DFT results

Crystal, Space group, System, Method, Result
TiTaPt2Al4, Pmm2, "neutral Al vacancy (site 3 of 4), 32-atom cell", r²SCAN, mean density of states in a window of roughly ±0.4 eV centred on EF 0.674 states/eV per atom
La2Ni4GaSi3, P-4m2, "neutral Ga-on-Ni antisite (site 2 of 3), 30-atom cell", r²SCAN+rVV10, mean density of states in a window of roughly ±0.4 eV centred on EF 0.582 states/eV per atom
WTa11(010) surface, "Cmmm, #65", 20.8 Å thin film, GGA-PBEsol, vacuum work function 4.83 eV
CrMo4Ta3, "P4/mmm, #123", -, GGA-PBEsol, c33 437.2 GPa; c44 81.47 GPa; Voigt-Reuss-Hill Poisson ratio ν_VRH 0.322; longitudinal sound speed in the polycrystalline material 5.471 km/s; vt (polycrystal) 2.804 km/s; Debye temperature derived from elastic moduli 374.1 K